Computed values

Al1 Ga2 In3 N6 in P3m1 by GFN1-xTB (tight binding) => elastic constant C44 29.96 GPa
24R-SiC in R3m, +1.2% biaxial strain in the (0001) plane by Tersoff (force field) => energy relative to the unstrained cell 5.110 meV/atom, mean in-plane stress, positive in tension 6.826 GPa
Ag1 Br1 Cl1 In1 in Amm2, -1.5% strain along [100], no Poisson relaxation by HSE06@PBE => calculated band gap 1.75 eV
Au1 In1 S1 Te1 in R3m by optB86b-vdW => density of states within about 0.2 eV of the Fermi level 0.083 states/eV per atom